PBEsol on HSE06 geometries predicts that F substituting for O next to H in an interstitial position in HfO2 [Pca2_1, orthorhombic] (charge -1, spin 1/2, on the O site with 3 Hf at a mean 2.10 Å, about C1 symmetry, nucleus: Hf with 1 H at 1.98 Å, 6 O at 2.07 to 2.58 Å and 1 F at 2.54 Å, with the most spin) (remark: hardly checked against measurements for such a metal; this charge is never the stable one; the electron may be partly the host's own; the orbital term is left out, and may be large; the isotropic part lacks core polarization) has a ¹⁷⁷Hf isotropic hyperfine parameter a_iso of 53.5 MHz and an axial part (A∥ − A_iso)/2 of the ¹⁷⁷Hf hyperfine tensor of 6.41 MHz.